Computed values

HSE06 hybrid DFT gives K3Bi2NpTe6 [C2/m] a calculated minimum vertical gap between the valence and conduction bands of 2.34 eV.

HSE06 hybrid DFT predicts that CsNa2CuCl4 (cesium sodium copper chloride) [Cmcm] has a calculated minimum vertical gap between the valence and conduction bands of 4.32 eV and a calculated SOC-corrected band gap of 4.24 eV.

r2SCAN meta-GGA gives In2SnS4 (indium tin sulfide) [Pnma] a calculated minimum vertical gap between the valence and conduction bands of 0.99 eV and a calculated SOC-corrected band gap of 0.99 eV.

HSE06 hybrid DFT predicts that HgFeBrF4 [C2/m] has a calculated minimum vertical gap between the valence and conduction bands of 3.10 eV and a calculated SOC-corrected band gap of 3.02 eV.